Simulation summary

| formula | case | functional | remark | harmonic normal-mode frequency [cm-1] | ω_harm (D in place of H) [cm-1] |
|---|---|---|---|---|---|
| α-cristobalite SiO2(101) surface with 4.9 single silanol groups per nm² | band of the Si-O stretch of O bonded to La and Si (mixed with the antisymmetric Si-O stretch of O bonded to La and two Si; one mode per cell) at the reacting site before the step La-O-H* + Hf(NMe2)4 → La-O-Hf(NMe2)3* + HNMe2 (earlier: LaCp3 binds at O-H and loses Cp as CpH, then H2O replaces the grafted group's Cp with OH, releasing CpH (twice)), A_cell = 1.6 nm² | r2SCAN+rVV10 | such values missed their lab check in r2SCAN+rVV10; other bonds also changed, which the equation doesn't show | 1024 | 1018 |